CuGeO3, Cr substituting for Cu in a sheet, 1 in 6
functional: hybrid DFT (HSE06)
remark: doubtful
electron affinity: 4.9 eV

tetragonal InCo4Se8 in I-4m2, selenium-site tellurium (Te_Se) (3-fold site), 1 in 16
functional: r²SCAN+rVV10
substitution energy: 0.2 eV

orthorhombic AuSb in Pnma, (001) facet, 11.2 Å film
functional: DFT (PBEsol)
density of states within about 0.4 eV of the Fermi level: 0.478 states/eV per atom

tetragonal NiIrO4 in I4_1md
functional: PBEsol+DMFT
largest lasting moment of a d shell in the paramagnet: 0.814 μB
largest instantaneous moment of a d shell: 1.405 μB

Zr3Ti3GeSi2 in P-62m, (10-10) surface, 18.2 Å film
functional: WC
density of states within about 0.2 eV of the Fermi level: 0.868 states/eV per atom

orthorhombic BiIn2Se2S2 in Imma
functional: DFT (r2SCAN)
volume: 28 Å³/atom

triclinic Cd5S2Se2Te in P1
functional: DFT (PBEsol)
calculated widest gap near the Fermi level: 0.304 eV
calculated gap between filled and empty levels: 0.304 eV

GeS2 in P42/nmc, Se substituting for Ge, 1 in 8
functional: rVV10
calculated widest gap near the Fermi level: 0.860 eV
calculated gap between filled and empty levels: 0.860 eV
measured: undoped GeS2 (amorphous): optical gap = 3.15 eV

monoclinic Sc4AsTe4 in C2/m, neutral tellurium monovacancy (V_Te) (4-fold site), 27-atom cell
functional: DFT (r2SCAN)
mean outward shift of the defect site's first shell of neighbours: 0.156 Å
largest shift of a host atom: 0.239 Å

monoclinic GaSn2CuO4 in C2/m
functional: SevenNet-l3i5 (machine-learned potential)
volume: 15 Å³/atom

cubic NiIrScY in F-43m, (110) facet, 9.2 Å film
functional: HISS
remark: doubtful: it includes the strain energy of another functional's geometry
surface energy: 1.3 J/m2

LiNbO3-type MgTiO3 in R3c, (11-20) surface, 7.6 Å film
functional: LDA+U
electron affinity: 3.8 eV

orthorhombic Al2GaPAs2 in Immm, (001) facet, 22.7 Å film
functional: DFT (r2SCAN)
surface energy: 0.7 J/m2

hexagonal V2Ba3O3S4 in P6_3, vanadium-site niobium (Nb_V) (3-fold site), 1 in 4
functional: DFT (r2SCAN)
density of states within about 0.4 eV of the Fermi level: 0.178 states/eV per atom
spin polarisation near the Fermi level: 98.59 %
net spin moment of the cell: 3.999 μB
largest spin moment on one atom: 1.858 μB

tetragonal Ag3SiTe4 in I-42m, tellurium-site iodine (I_Te), 1 in 16
functional: OFR2
remark: doubtful: it includes the strain energy of another functional's geometry
substitution energy: -0.4 eV

BaCaZnIn in F-43m, neutral Ba-on-Ca antisite, 32-atom cell
functional: hybrid DFT (HSE06)
density of states within about 0.4 eV of the Fermi level: 0.623 states/eV per atom

monoclinic LuY2Fr3S6 in C2/m
functional: DFT (r2SCAN)
remark: doubtful
electron effective mass: 0.46 m_e

rhombohedral Al2CaB2O7 in R32, aluminum-site germanium (Ge_Al), 1 in 8
functional: DFT (LDA)
remark: doubtful: it includes the strain energy of another functional's geometry
substitution energy: 6.0 eV

MoW2Nb2Ta, slab cut parallel to the (100) plane, about 10 Å thick (on the ordered crystal's own axes), with Al for the outermost Mo
functional: hybrid DFT (HSE06)
density of states within about 0.2 eV of the Fermi level: 0.713 states/eV per atom

tetragonal Hg5SeTe4 in I-4, mercury-site gallium (Ga_Hg) (next to 4 Te), 1 in 15
functional: N12
substitution energy: 0.0 eV

tetragonal GaIrZr4 in I422, (100) facet, 13.2 Å film
functional: DFT (r2SCAN)
surface energy: 2.0 J/m2

Sr2Ti2Bi2OF2 in Fmmm, Sb substituting for Bi, 1 in 8
functional: DFT (r2SCAN)
remark: doubtful: the cell's symmetry or starting geometry may have kept it from a lower structure
density of states within about 0.4 eV of the Fermi level: 0.331 states/eV per atom

trigonal AcLiSbH in P3m1, neutral oxygen in an interstitial position (O_i), 32-atom cell
functional: SOGGA11
calculated widest gap near the Fermi level: 1.484 eV
calculated gap between filled and empty levels: 1.484 eV

β-W-type InNb3, niobium-site iron (Fe_Nb), 1 in 24
functional: HISS
remark: doubtful
net spin moment of the cell: 3.72 μB

orthorhombic V2CaO5 in Cmcm
functional: DFT (r2SCAN)
largest spin moment on one atom: 0.777 μB

trigonal Al2Ga2As3Sb in P3m1, aluminum-site beryllium (Be_Al) (site 2 of 2), 1 in 8
functional: r²SCAN+rVV10
substitution energy: 0.9 eV

tetragonal Ni4PtFeMn4 in P4/m
functional: DFT (PBEsol)
elastic constant C13: 143.1 GPa
elastic constant C33: 234.9 GPa
elastic constant C44: 101.0 GPa
largest spin moment on one atom: 3.455 μB
Poisson's ratio (Hill average): 0.341
longitudinal speed of sound in a polycrystal: 5.162 km/s

tetragonal PtZnCaGe2 in I-4m2
functional: DFT (PBEsol)
lowest optical phonon at the zone centre (negative if imaginary): 24.17 cm⁻¹

monoclinic dithallium tritelluride in C2/c, (010) facet, 12.9 Å film
functional: SG4
ionization potential: 4.5 eV

VNbO4 in C2/m, (001) surface, 6.2 Å film
functional: DFT (PBEsol)
work function: 3.7 eV

tetragonal Al4CuNiCo2 in P4mm
functional: DFT (PBEsol)
density of states within about 0.4 eV of the Fermi level: 0.416 states/eV per atom

tetragonal InPd2Y2 in P4/mbm, (100) facet, 11.5 Å film
functional: DFT (PBEsol)
density of states within about 0.2 eV of the Fermi level: 0.590 states/eV per atom